DFT results

When an O₂Si≡Si• centre near the SiO2/Si(110) interface (1.4 Å into the amorphous SiO2 from interface 1, total charge 0, reaction: Si-H + HF → Si-F + H2) is calculated with DFT-r2SCAN (remark: one path at one site in one model; not checked against measurements), the ΔEIS relative to a lone neutral passivated DB and HF gas is -0.38 eV, the energy of the activated complex (ref. charge-neutral passivated site alone and free HF) is 1.07 eV and the reaction energy ΔEr with non-interacting reactants and non-interacting products is -1.53 eV.
When a trivalent silicon defect bonded to three carbon atoms near the interface of SiO2 on the polar faces of 4H-SiC (0.8 Å into the 4H-SiC from interface 1, the Si face, (0001), of 4H-SiC against SiO2, total charge 0, reaction: Si-H + HF → Si-F + H2) is calculated with r2SCAN+rVV10 (remark: one path at one site in one model; not checked against measurements), the ΔEIS relative to a lone neutral passivated DB and HF gas is -0.57 eV, the energy of the activated complex (ref. charge-neutral passivated site alone and free HF) is 0.77 eV, the ΔE of the final state (reference: passivated site alone at q = 0 and free HF) is -1.19 eV and the reaction energy ΔEr with non-interacting reactants and non-interacting products is -1.15 eV.